Task: estimate the WC result for a (100)-oriented tetragonal Sn$_2$Pd$_4$La surface [P4$_2$/mnm, #136] (slab thickness = 4.0 Å).
Answer: electron work function 4.22 eV

Q: What does DFT (PBEsol) give for a (11$\bar{2}$0)-oriented trigonal NiCoMo surface [P3m1, #156] (slab thickness = 5.2 Å)?
A: The electron work function is 4.39 eV.